DFT results

pristine (-111) facet of m-HfO2, surface Hf atom (bonded to 6 O, and to Cl of the adsorbate; 1.3 Å below the adsorbate-free surface's top heavy atom; one of 4 alike) beside reacted PCl3 (split into Cl2P (on Hf and O) and Cl (on Hf)), coverage 0.76 per nm² / r2SCAN ΔSCF on r2SCAN+rVV10 geometries (remark: its lab check passed, but had no case like this; its calibration, in a metal, may not carry over; other products may be lower; less sure for a transition metal in a compound) / EB(Hf 4f7/2) (adsorbate-free surface E_vac = 0, calibrated to one experimental line) 21.71 eV